Sb2Te3, Pb_Sb center in a sheet, x_Pb = 5.56% | PBEsol | work function 4.99 eV
(100) Mg5Sb surface in Cmmm, no. 65, film 8.9 angstroms in thickness | r2SCAN | work function 3.80 eV
MgRuGa, film with its surfaces parallel to the (110) planes, thickness ≈ 14 Å, Sn substituted for the outermost Ga | SG4 | work function 4.26 eV
ZrCo2Al in Fm-3m, (110) surface, 6.4 Å film | PBEsol | work function 4.25 eV
Pt in Fm-3m, (001) surface, 9.8 Å film | r2SCAN | work function 5.74 eV; vs experiment: Pt (fcc, Fm-3m): work function = 5.65 eV (298 K)
(10-10) ScCoGe surface in P-62m, no. 189, film 5.5 angstroms in thickness | r2SCAN (remark: doubtful: the cells may be in different spin or electronic states, so their differences needn't come from the stated change) | work function 3.59 eV
(10-10) D019 Ti3Al surface, film 14.8 angstroms in thickness | r2SCAN | work function 3.37 eV
CaZn2Al2, film with its surfaces parallel to the (100) planes, thickness t ≈ 8 Å | SOGGA | work function 3.91 eV
(100) B19′ NiTi surface, film 5.6 angstroms in thickness | r2SCAN | work function 3.09 eV
(100) ZrGaSe surface in P4/nmm, no. 129, film 7.3 angstroms in thickness | PBEsol | work function 4.42 eV
BaFeSi3, film with its surfaces parallel to the (100) planes, slab thickness of about 8 Å, indexed in the ordered cell, Fe atoms nearest the surface replaced with Cu | r2SCAN | work function 3.12 eV
AuSnSb in Pbca, (001) surface, 19.7 Å film | r2SCAN | work function 4.76 eV
(010) Zr2Co2Al surface in Immm, no. 71, film 15.6 angstroms in thickness | HSE06 | work function 3.97 eV
Mo2Sb3 in C2/m, (100) surface, 11.8 Å film | r2SCAN | work function 4.91 eV
(001) Ir5Rh4 surface in Immm, no. 71, film 11.4 angstroms in thickness | HISS | work function 5.75 eV
(010) ZrAuAl2 surface in Cmcm, no. 63, film 15.3 angstroms in thickness | HISS | work function 3.81 eV